Calculated properties

Q: What does LC-ωPBE-D3(BJ)/SMD//B3LYP-D4 give for the hydrolysis of the Si–F bond of Si(OH)3-F in water (cluster-continuum, 1 added explicit waters, pure H2O, addition–elimination via an adduct) (remark: this method missed its lab check; the change with temperature is unreliable)?
A: The lg(k/s⁻¹) per bond from Eyring theory in pure H2O at 80 °C is -2.8 and the lg(k/s⁻¹) per bond from Eyring theory in pure H2O at 160 °C is -1.4.

Task: estimate the r2SCAN-D4/SMD//B3LYP-D4 result for neutral aqueous hydrolysis of GeH2(SiH3)–SiH3 (a cluster mimicking SiGe) at the Ge–Si bond (1 extra explicit H2O, pure water, direct path, no adduct) (remark: this method missed its lab check; the change with temperature is unreliable; ωB97M-V's barriers for Ge and SiGe are far above those from measured etch rates).
Answer: lg(k/s⁻¹) per bond from Eyring theory in pure H2O at 80 °C -17.9 and lg(k/s⁻¹) per bond from Eyring theory in pure H2O at 160 °C -13.3

Task: estimate the ωB97M-V/C-PCM//B3LYP-D4 result for the water-only wet etch step on an oxidized Zr nitride surface (cluster ZrF3-NHZr(OH)3, Zr-N bond hydrolyzed) (model with 3 extra explicit waters, bond hydrolysis in pure water) (remark: this method missed its lab check; the change with temperature is unreliable; the metal has fewer neighbors than in many solids, so may react far more easily than its film; the metal may hold too few waters; ωB97M-V's barriers on metals are below measured ones; forms with a further bridge, which can be much lower, were left out).
Answer: lg(k/s⁻¹) per bond from Eyring theory in pure H2O at 80 °C 3.1 and lg(k/s⁻¹) per bond from Eyring theory in pure H2O at 160 °C 5.0

Q: What does ωB97M-V/C-PCM//B3LYP-D4 give for the breaking of the germanium–germanium bond in GeH(GeH3)2-GeH3 (a molecular model of germanium) by the HF2⁻ anion with the NH4⁺ cation in water (reactants plus 3 explicit H2O, preformed etchant complex conc. 1 M, direct non-adduct route) (remark: this method missed its lab check; the change with temperature is unreliable; rough, as its top isn't a saddle; ωB97M-V's barriers for Ge and SiGe are far above those from measured etch rates)?
A: The per-bond log10 TST rate (rate in s⁻¹) for 1 M preassociated etchant at T = 80 °C is -13.5.

Task: estimate the ωB97M-V/C-PCM//B3LYP-D4 result for the aqueous cleavage of the In-As bond of In(OH)2(H2O)-AsH2 (a cluster model of InAs) by acid hydrolysis with H3O⁺ (4 further explicit waters, etchant at 1 mol/L, hydrolysis) (remark: this method missed its lab check; the change with temperature is unreliable; the metal has fewer neighbors than in many solids, so may react far more easily than its film; the metal may hold too few waters; ωB97M-V's barriers on metals are below measured ones).
Answer: decadic logarithm of the Eyring–Polanyi rate per bond in s⁻¹ at 80 °C with etchant at 1 mol dm⁻³ -3.9 and decadic logarithm of the Eyring–Polanyi rate per bond in s⁻¹ at 160 °C with etchant at 1 mol dm⁻³ -0.7

Task: estimate the r2SCAN-D4/SMD//B3LYP-D4 result for Si-Si bond cleavage in Si(SiH3)(OH)2-SiH3 (a cluster model of silicon) by HF in aqueous solution (no extra explicit H2O, [etchant] = 1 M, direct route, no adduct) (remark: this method missed its lab check; the change with temperature is unreliable).
Answer: decadic logarithm of the Eyring–Polanyi rate per bond in s⁻¹ at 80 °C with etchant at 1 mol dm⁻³ -7.7

Task: estimate the ωB97M-V/C-PCM//B3LYP-D4 result for the aqueous cleavage of the Si-B bond of SiH2(OH)-BH3⁻ (a cluster model of boron-doped silicon) by OH⁻ with N(CH3)4⁺ (3 further explicit waters, etchant at 1 mol/L, its parts already together, direct path with no adduct) (remark: this method missed its lab check; the change with temperature is unreliable).
Answer: per-bond log10 TST rate (rate in s⁻¹) for 1 M preassociated etchant at T = 80 °C -10.3

Task: estimate the LC-ωPBE-D3(BJ)/SMD//B3LYP-D4 result for the rupture of the Si–N linkage upon OH⁻ attack on Si(NHSiH3)2(OH)–NHSiH3 (a molecular model of silicon nitride) in aqueous media (extra explicit waters: 3, etchant: 1 M, mechanism: associative) (remark: this method missed its lab check; ωB97M-V's Si-N barriers are far below those from measured etch rates).
Answer: decadic logarithm of the Eyring–Polanyi rate per bond in s⁻¹ at 25 °C with etchant at 1 mol dm⁻³ 1.9

Q: What does PBE0-D3(BJ)/SMD//B3LYP-D4 give for the aqueous cleavage of the Hf-O bond of Hf(OH)2F-OHf(OH)3 (a cluster model of HfO2) by H2O2 (keeping its O-O bond) (3 further explicit waters, etchant at 1 mol/L, a path on which the metal first binds the new group) (remark: this method missed its lab check; the change with temperature is unreliable; the metal has fewer neighbors than in many solids, so may react far more easily than its film; the metal may hold too few waters; ωB97M-V's barriers on metals are below measured ones; forms with a further bridge, which can be much lower, were left out)?
A: The decadic logarithm of the Eyring–Polanyi rate per bond in s⁻¹ at 80 °C with etchant at 1 mol dm⁻³ is 4.4.

Q: What does DLPNO-CCSD(T)/CBS//B3LYP-D4 plus ωB97M-V/SMD solvation give for the reaction Si(OH)3-SiH2F + F⁻ (Si-Si cleavage, aqueous, Si cluster model) (extra explicit waters: 3, etchant: 1 M, mechanism: associative) (remark: this method missed its lab check; the change with temperature is unreliable)?
A: The decadic logarithm of the Eyring–Polanyi rate per bond in s⁻¹ at 80 °C with etchant at 1 mol dm⁻³ is 3.6.

Task: estimate the ωB97M-V/C-PCM//B3LYP-D4 result for HCl-induced splitting of In(OH)2(H2O)-NH2 (InN model cluster) at its In–N bond under aqueous conditions (1 M pre-complexed etchant, +3 explicit H2O, new metal-ligand bond forms first) (remark: this method missed its lab check; the change with temperature is unreliable; the metal has fewer neighbors than in many solids, so may react far more easily than its film; the metal may hold too few waters; ωB97M-V's barriers on metals are below measured ones).
Answer: per-bond log10 TST rate (rate in s⁻¹) for 1 M preassociated etchant at T = 80 °C 5.0

Q: What does ωB97M-V/C-PCM//B3LYP-D4 give for aqueous-phase acidic Si–F hydrolysis with H3O⁺ in a Si(SiH3)3–F cluster representing silicon after halogen etching (2 extra explicit H2O, [etchant] = 1 M, direct route, no adduct) (remark: this method missed its lab check; the change with temperature is unreliable; probably too high, as the hydronium must stay beside the bond)?
A: The decadic logarithm of the Eyring–Polanyi rate per bond in s⁻¹ at 80 °C with etchant at 1 mol dm⁻³ is -0.7 and the decadic logarithm of the Eyring–Polanyi rate per bond in s⁻¹ at 160 °C with etchant at 1 mol dm⁻³ is 0.3.

Task: estimate the PBE0-D3(BJ)/SMD//B3LYP-D4 result for HF-induced splitting of Ge(OH)3-OGe(OH)3 (GeO2 model cluster) at its Ge–O bond under aqueous conditions (extra explicit waters: 6, etchant: 1 M, mechanism: associative) (remark: this method missed its lab check; the change with temperature is unreliable).
Answer: decadic logarithm of the Eyring–Polanyi rate per bond in s⁻¹ at 80 °C with etchant at 1 mol dm⁻³ 8.1

Q: What does ωB97M-V/C-PCM//B3LYP-D4 give for the aqueous cleavage of the Si-O bond of Si(OH)F2-OSiH3 (a cluster model of SiO2) by HF (6 further explicit waters, etchant at 1 mol/L, associative path) (remark: this method missed its lab check; the change with temperature is unreliable)?
A: The decadic logarithm of the Eyring–Polanyi rate per bond in s⁻¹ at 80 °C with etchant at 1 mol dm⁻³ is 5.2.

Task: estimate the LC-ωPBE-D3(BJ)/SMD//B3LYP-D4 result for the oxidation of the Si-Si linkage in SiH(SiH3)2-SiH3 (a molecular model of silicon) in aqueous media with H2O2 as the oxidant (extra explicit H2O: 4, etchant: 1 mol/L, reaction type: multistep oxidation) (remark: this method missed its lab check; the change with temperature is unreliable).
Answer: decadic logarithm of the Eyring–Polanyi rate per bond in s⁻¹ at 80 °C with etchant at 1 mol dm⁻³ -12.0

Q: What does r2SCAN-D4/SMD//B3LYP-D4 give for the aqueous cleavage of the Hf-O bond of Hf(OH)3-OHf(OH)3 (a cluster model of HfO2) by HF2⁻ (4 further explicit waters, etchant at 1 mol/L, a path on which the metal first binds the new group) (remark: this method missed its lab check; the change with temperature is unreliable; the metal has fewer neighbors than in many solids, so may react far more easily than its film; the metal may hold too few waters; ωB97M-V's barriers on metals are below measured ones; forms with a further bridge, which can be much lower, were left out)?
A: The decadic logarithm of the Eyring–Polanyi rate per bond in s⁻¹ at 80 °C with etchant at 1 mol dm⁻³ is 5.3.

Q: What does PBE0-D3(BJ)/SMD//B3LYP-D4 give for the aqueous oxidation of the Si-Ge bond of SiH2(GeH3)-GeH3 (a cluster model of SiGe) by HO2⁻ (no further explicit waters, etchant at 1 mol/L, multistep oxidation) (remark: this method missed its lab check; the change with temperature is unreliable; another path, with a much lower barrier, may be taken instead; with so few waters the barrier may be far off; ωB97M-V's barriers for Ge and SiGe are far above those from measured etch rates)?
A: The decadic logarithm of the Eyring–Polanyi rate per bond in s⁻¹ at 80 °C with etchant at 1 mol dm⁻³ is 7.3.

Q: What does ωB97M-V/C-PCM//B3LYP-D4 give for the aqueous cleavage of the Sn-O bond of Sn(OH)F2-OSn(OH)3 (a cluster model of SnO2) by H2O2 (keeping its O-O bond) (3 further explicit waters, etchant at 1 mol/L, a path on which the metal first binds the new group) (remark: this method missed its lab check; the change with temperature is unreliable; rough, as its top isn't a saddle; the metal has fewer neighbors than in many solids, so may react far more easily than its film; the metal may hold too few waters; ωB97M-V's barriers on metals are below measured ones; forms with a further bridge, which can be much lower, were left out)?
A: The decadic logarithm of the Eyring–Polanyi rate per bond in s⁻¹ at 80 °C with etchant at 1 mol dm⁻³ is 2.3.

Task: estimate the ωB97M-V/C-PCM//B3LYP-D4 result for the aqueous oxidation of the Si-C bond of Si(OH)F2-CH2SiH3 (a cluster model of SiC or SiCO) by peracetic acid (3 further explicit waters, etchant at 1 mol/L, multistep oxidation) (remark: this method missed its lab check; the change with temperature is unreliable; probably too high, as this functional overestimates saddles with a long O-O bond).
Answer: decadic logarithm of the Eyring–Polanyi rate per bond in s⁻¹ at 80 °C with etchant at 1 mol dm⁻³ -8.1

Task: estimate the ωB97M-V/C-PCM//B3LYP-D4 result for H3PO4-induced splitting of Sc(OH)2(H2O)-OSc(OH)2(H2O) (Sc2O3 model cluster) at its Sc–O bond under aqueous conditions (explicit solvation by 3 further H2O, 1 mol dm⁻³ etchant, mechanism in which the metal first coordinates the new ligand) (remark: this method missed its lab check; the change with temperature is unreliable; the metal has fewer neighbors than in many solids, so may react far more easily than its film; the metal may hold too few waters; ωB97M-V's barriers on metals are below measured ones; forms with a further bridge, which can be much lower, were left out).
Answer: decadic logarithm of the Eyring–Polanyi rate per bond in s⁻¹ at 80 °C with etchant at 1 mol dm⁻³ 6.4 and decadic logarithm of the Eyring–Polanyi rate per bond in s⁻¹ at 160 °C with etchant at 1 mol dm⁻³ 7.7

Q: What does r2SCAN-D4/SMD//B3LYP-D4 give for the aqueous oxidation of the Si-Si bond of SiH(OSiH3)(SiH3)-SiH3 (a cluster model of silicon's native oxide) by peracetic acid with HF (3 more explicit waters, c(etchant) = 1 mol/L, etchant preassembled, oxidation in multiple steps) (remark: this method missed its lab check; the change with temperature is unreliable)?
A: The per-bond log10 TST rate (rate in s⁻¹) for 1 M preassociated etchant at T = 80 °C is 0.4.

Q: What does LC-ωPBE-D3(BJ)/SMD//B3LYP-D4 give for the aqueous cleavage of the Ta-N bond of TaO(OH)2-NHTaO(OH)2 (a cluster model of the oxidised surface of a nitride of Ta) by F⁻ (3 further explicit waters, etchant at 1 mol/L, a path on which the metal first binds the new group) (remark: this method missed its lab check; the change with temperature is unreliable; the metal has fewer neighbors than in many solids, so may react far more easily than its film; the metal may hold too few waters; ωB97M-V's barriers on metals are below measured ones; forms with a further bridge, which can be much lower, were left out)?
A: The decadic logarithm of the Eyring–Polanyi rate per bond in s⁻¹ at 80 °C with etchant at 1 mol dm⁻³ is 6.4.

Task: estimate the LC-ωPBE-D3(BJ)/SMD//B3LYP-D4 result for the Y(OH)2(H2O)-OSi(OH)3 + HF2⁻ reaction in water (Y–O bond breaking, Y silicate cluster model) (explicit solvation by 3 further H2O, 1 mol dm⁻³ etchant, mechanism in which the metal first coordinates the new ligand) (remark: this method missed its lab check; the change with temperature is unreliable; the metal has fewer neighbors than in many solids, so may react far more easily than its film; the metal may hold too few waters; ωB97M-V's barriers on metals are below measured ones; forms with a further bridge, which can be much lower, were left out).
Answer: decadic logarithm of the Eyring–Polanyi rate per bond in s⁻¹ at 80 °C with etchant at 1 mol dm⁻³ 8.0

Q: What does ωB97M-V/C-PCM//B3LYP-D4 give for the aqueous cleavage of the Si-O bond of Si(OH)3-OGe(OH)3 (a cluster model of SiGe's oxide) by HF2⁻ with NH4⁺ (3 additional explicit water molecules, 1 M preassociated etchant, associative pathway) (remark: this method missed its lab check; the change with temperature is unreliable)?
A: The per-bond log10 TST rate (rate in s⁻¹) for 1 M preassociated etchant at T = 80 °C is 4.7.

Q: What does ωB97M-V/C-PCM//B3LYP-D4 give for aqueous Nb-O scission with F⁻ as the etching species (NbO(OH)2-ONbO(OH)2 cluster for Nb2O5) (explicit solvation by 3 further H2O, 1 mol dm⁻³ etchant, mechanism in which the metal first coordinates the new ligand) (remark: this method missed its lab check; the change with temperature is unreliable; rough, as its top isn't a saddle; the metal has fewer neighbors than in many solids, so may react far more easily than its film; the metal may hold too few waters; ωB97M-V's barriers on metals are below measured ones; forms with a further bridge, which can be much lower, were left out)?
A: The decadic logarithm of the Eyring–Polanyi rate per bond in s⁻¹ at 80 °C with etchant at 1 mol dm⁻³ is 4.5.

Task: estimate the LC-ωPBE-D3(BJ)/SMD//B3LYP-D4 result for the aqueous cleavage of the Si-O bond of Si(OSiH3)2(O⁻)-OSiH3 (a cluster model of SiO2 in an alkali) by F⁻ (extra explicit waters: 3, etchant: 1 M, mechanism: associative) (remark: this method missed its lab check; the change with temperature is unreliable; a structure keeps a stray imaginary mode; continuum solvation is poor at so high a charge).
Answer: decadic logarithm of the Eyring–Polanyi rate per bond in s⁻¹ at 80 °C with etchant at 1 mol dm⁻³ -1.5

Q: What does r2SCAN-D4/SMD//B3LYP-D4 give for the cleavage of the Si–O bond in the cluster model Si(NH2)3–OSiH3 of silicon oxynitride by HF2⁻ and NH4⁺ in water (3 additional explicit water molecules, 1 M preassociated etchant, associative pathway) (remark: this method missed its lab check; the change with temperature is unreliable; probably overstates the barrier, as another protonated group would leave first)?
A: The per-bond log10 TST rate (rate in s⁻¹) for 1 M preassociated etchant at T = 80 °C is -1.3.

Q: What does PBE0-D3(BJ)/SMD//B3LYP-D4 give for aqueous-phase scission of the niobium–oxygen bond in NbO(OH)2-ONbO(OH)2 (a molecular model for Nb2O5) by the HF2⁻ ion (explicit solvation by 3 further H2O, 1 mol dm⁻³ etchant, mechanism in which the metal first coordinates the new ligand) (remark: this method missed its lab check; the change with temperature is unreliable; rough, as its top isn't a saddle; the metal has fewer neighbors than in many solids, so may react far more easily than its film; the metal may hold too few waters; ωB97M-V's barriers on metals are below measured ones; forms with a further bridge, which can be much lower, were left out)?
A: The decadic logarithm of the Eyring–Polanyi rate per bond in s⁻¹ at 80 °C with etchant at 1 mol dm⁻³ is 6.1.

Q: What does r2SCAN-D4/SMD//B3LYP-D4 give for the aqueous cleavage of the Sn-O bond of Sn(CH3)(OH)2-OSn(OH)2CH3 (a cluster model of a tin-oxo resist) by water (helped by NH3) (hydrolytic pathway, 1 M etchant, 3 added explicit waters) (remark: this method missed its lab check; the change with temperature is unreliable; the metal has fewer neighbors than in many solids, so may react far more easily than its film; the metal may hold too few waters; ωB97M-V's barriers on metals are below measured ones; forms with a further bridge, which can be much lower, were left out)?
A: The decadic logarithm of the Eyring–Polanyi rate per bond in s⁻¹ at 80 °C with etchant at 1 mol dm⁻³ is 8.2.

Q: What does r2SCAN-D4/SMD//B3LYP-D4 give for the aqueous cleavage of the Si-Si bond of SiH2F-SiH3 (a cluster model of silicon) by F⁻ (3 further explicit waters, etchant at 1 mol/L, associative path) (remark: this method missed its lab check; the change with temperature is unreliable; rough, as its top isn't a saddle)?
A: The decadic logarithm of the Eyring–Polanyi rate per bond in s⁻¹ at 80 °C with etchant at 1 mol dm⁻³ is 2.2.

Q: What does ωB97M-V/C-PCM//B3LYP-D4 give for aqueous HF + H3O⁺ attack breaking the Si-O bond of Si(C6H5)(OH)2-OSiH3 (cluster model of a low-k dielectric film or a silane monolayer) (3 additional explicit water molecules, 1 M preassociated etchant, associative pathway) (remark: this method missed its lab check; the change with temperature is unreliable)?
A: The per-bond log10 TST rate (rate in s⁻¹) for 1 M preassociated etchant at T = 80 °C is 1.9.